Formula, Case, Method, Remark, "Residual outward E_trans of escaped HfFO(OH) (est., E_recoil = 17.76 eV) [eV]", "Residual outward E_trans of escaped HfFO(OH) (est., E_recoil = 21.22 eV) [eV]", "Residual outward E_trans of escaped HfFO(OH) (est., E_recoil = 35.36 eV) [eV]"
"hydroxylated monoclinic HfO2(001), with 7.6 bridging OH per nm², then modified (OH replaced by F: 0.9 per nm²)", "recoil ejection of Hf from the surface, out-of-plane outward kick to Hf, surface bonds 5 Hf-O and 1 Hf-F, 1.75 Å below the highest atom, 1.06 nm² cell, T 0 K", r2SCAN molecular dynamics, not checked against measurements, 2.70, 6.62, 19.55